First-principles data

GaAs (space group F-43m), substitutional Ge on the Ga site at a perfect screw dislocation, Burgers vector 1/2⟨110⟩, line along ⟨110⟩, core structure: glide set, reconstructed with a double period, one defect per 16.0 Å of line by DFT (r2SCAN) -> shortest interatomic distance to Ge at the core in charge state +1 2.44 Å, net atomic charge of Ge at the dislocation core from Löwdin population analysis, charge state +1 0.13 e, separation between the most favourable binding site and the centre of the dislocation core in charge state +1 1.3 Å, percentage excess in Voronoi volume, in the pristine core, at its preferred site in charge state +1 5.3 %